First-principles data

compound; symmetry; system; functional; remark; E_form [eV]
rhombohedral intermetallic Ca2Rh3Ni; R-3m; neutral C in an interstitial position (C_i), 24-atom host supercell, chemical potentials taken from the elemental phases; HSE06; doubtful: it includes the strain energy of another functional's geometry; 0.05
La6IrCoPt2; R3; neutral La-on-Pt antisite (next to 1 Ir and 6 La), 30-atom cell, from the pure elements; r²SCAN+rVV10; -; 3.23
In2Al6P5As3; P3m1; neutral In vacancy (next to 4 P), 64-atom cell, from the pure elements; MS1; doubtful: it includes the strain energy of another functional's geometry; 3.72
monoclinic ordered Hf0.5Zr0.5AsS; C2; neutral Zr-on-Hf antisite (Zr_Hf), 30-atom host supercell, chemical potentials taken from the elemental phases; PBEsol; -; -0.20
tetragonal intermetallic Co5Pd3; I4/mmm; neutral Pd vacancy (V_Pd) (next to 10 Co and 2 Pd), supercell of 32 atoms, under palladium-rich conditions; PBEsol; -; 2.09
Mn3WO6; R3; neutral Mn vacancy (site 1 of 3), 40-atom cell, from the pure elements; HSE06; -; 3.81
tetragonal intermetallic Ni6InSn; P4/mmm; neutral Ni vacancy (V_Ni) (next to 4 In and 8 Ni), 32-atom host supercell, chemical potentials taken from the elemental phases; PBEsol; -; 1.10
monoclinic ordered ZnS0.75Se0.25; Cm; neutral S vacancy (V_S) (site 5 of 6), 32-atom host supercell, chemical potentials taken from the elemental phases; r²SCAN+D3(BJ)-ATM; doubtful: it includes the strain energy of another functional's geometry; 4.41
trigonal strontium osmium oxide (Sr2OsO6); P-3; neutral Sr vacancy (V_Sr), 27-atom host supercell, chemical potentials taken from the elemental phases; MS2; doubtful: it includes the strain energy of another functional's geometry; 7.31
rhombohedral ordered In0.2Ga0.8P0.8As0.2; R3m; neutral As-on-Ga antisite (As_Ga) (site 4 of 4), 30-atom host supercell, chemical potentials taken from the elemental phases; r2SCAN; -; 2.62
MgCd4Se2Te3; Cm; neutral Se-on-Te antisite (next to 3 Cd and 1 Mg), 30-atom cell, from the pure elements; r²SCAN+D3(BJ)-ATM; -; -0.47
Cd2HgTe3; P3m1; neutral Cd vacancy (site 4 of 4), 36-atom cell, from the pure elements; vdW-DF3-opt2; doubtful: it includes the strain energy of another functional's geometry; 2.19
SrPtNiGa2; P4/nmm; neutral Ni vacancy, 30-atom cell, from the pure elements; optB88-vdW; doubtful: it includes the strain energy of another functional's geometry; 0.54
rock-salt InAs; Fm-3m; neutral In vacancy, 32-atom cell, As-rich; HSE06; doubtful: it includes the strain energy of another functional's geometry; 1.56
MgScPdNi; F-43m; neutral Mg vacancy, 32-atom cell, from the pure elements; MACE-MPA-0 (machine-learned potential); -; 2.18
orthorhombic intermetallic AgCu7; Cmmm; neutral C in an interstitial position (C_i), supercell of 32 atoms, under copper-rich conditions; PBEsol; -; 2.26
rhombohedral intermetallic Ag3Al4; R3; neutral Ag-on-Al antisite (Ag_Al) (site 1 of 2), supercell of 28 atoms, under aluminum-rich conditions; r²SCAN+SOC; doubtful: it includes the strain energy of another functional's geometry; -0.19
orthorhombic calcium lanthanum gallium silicide (CaLaGaSi); Amm2; neutral Ca vacancy (V_Ca), 28-atom host supercell, chemical potentials taken from the elemental phases; PET-OMat-S (machine-learned potential); -; 2.17
tetragonal barium copper gold oxide (Ba2CuAuO4); P4/mmm; neutral Cu interstitial (Cu_i), 32-atom host supercell, chemical potentials taken from the elemental phases; SevenNet-l3i5 (machine-learned potential); -; -0.09
pašavaite (Pd3Pb2Te2); -; neutral Pd vacancy (V_Pd) (10-fold site), 28-atom host supercell, chemical potentials taken from the elemental phases; r²SCAN+rVV10; doubtful: it includes the strain energy of another functional's geometry; 0.87
tetragonal intermetallic Ca2MgAu; P4/mmm; neutral Ca-on-Mg antisite (Ca_Mg), 32-atom host supercell, chemical potentials taken from the elemental phases; PET-OMAD-S (machine-learned potential); -; 0.39
trigonal tantalum tungsten aluminum carbide (Ta2WAlC2); P3m1; neutral Al vacancy (V_Al) (next to 6 Al, 3 Ta and 3 W), 48-atom host supercell, chemical potentials taken from the elemental phases; MACE-MPA-0 (machine-learned potential); -; 2.57
CsRb2BiF6; R3; neutral H interstitial, 40-atom cell, from the pure elements; LDA; doubtful: it includes the strain energy of another functional's geometry; 1.27
monoclinic InGa6P3Sb4; Cm; neutral In interstitial (In_i), 42-atom host supercell, chemical potentials taken from the elemental phases; SevenNet-0 (machine-learned potential); doubtful: a label or description may not fit the structure that was computed; 1.31